* OsGa2 in I4/mmm, with the lattice vectors of OsAl2: DFT (r2SCAN) mean NN distance 2.616 Å, avg. NN distance at the Ga site (14 neighbors) 2.799 Å
* Mg2GeO4 in Fd-3m, (001)-plane biaxial strain: +2%, cell clamped out of plane: DFT-PBEsol strain-induced change in total energy 9.274 meV per atom, mean in-plane stress σ∥ (positive = tensile) 7.019 GPa
* ordered HgSe0.75Te0.25 in R3m, with the lattice vectors of Cd4Se3Te: DFT-PBEsol (remark: without LO-TO splitting) highest-frequency Γ mode without LO–TO splitting 178 1/cm
* Sm2ZnIn in P4/mmm: PET-OMat-S (machine-learned potential) heat of formation -0.42 eV atom⁻¹
* BaCaSb in P4/nmm: SOGGA (remark: doubtful: the average over energy may be far from the value at the Fermi level itself, and can even change the other way) DOS within ~0.2 eV of EF 1.591 states/eV per atom
* ilmenite NiTiO3, -1.5% uniaxial deformation along [0001], cell otherwise fixed: DFT (r2SCAN) (remark: not the ground state) largest atomic spin magnetic moment 1.649 Bohr magnetons, strain-induced change in total energy 2.069 meV per atom, tension-positive uniaxial stress -4.443 GPa; vs observed: unstrained NiTiO3 (trigonal, R-3): ordered moment = 2.2 μB (for Ni, 4.2 K)
* Zn2HgSe3 in I2_12_12_1: Stillinger-Weber (force field) volume per atom 23.1 Å3/atom
* Mg2Hg2ZnTe5 in R3m: hybrid DFT (HSE06) calculated band gap 1.10 eV
* Na2Al2STeSe2 in C2: DD-r2SCANH calculated band gap 4.45 eV
* ordered MgS0.5Se0.5 in P-4m2: DFT-PBEsol energy difference ΔE with respect to the R-3m phase 58.96 meV per atom
* Cu2CdHfSe2Te2 in Fmm2, +0.5% biaxial strain in the (001) plane: DFT (r2SCAN) strain-induced change in total energy 0.231 meV per atom, mean in-plane stress σ∥ (positive = tensile) 0.273 GPa
* AuAl6Si2 in P-62m: hybrid DFT (HSE06) (remark: doubtful) DOS within ~0.2 eV of EF 0.286 states/eV per atom